Calculated properties

r²SCAN run on Rh2Sr5Sb in I4/mcm finished: nearest neighbours (Rh–Rh) = 2.66 Å, nearest neighbours (Sr–Rh) = 3.13 Å, nearest neighbours (Sr–Sb) = 3.51 Å